Calculated properties

amorphous InGaZnO4, Zn atom (bonded to 4 O; 2.46 Å from the defect) at interstitial H (charge -1; as H on metal; nearest metals Zn at 1.7 Å, Zn at 1.8 Å, In at 2.2 Å, Zn at 2.5 Å and In at 3.2 Å) | LAK on r2SCAN geometries (remark: such values missed their lab check; a learned potential made the glass; usually not the lowest form at this charge) | QCC C_Q for Zn-67: -12.5 MHz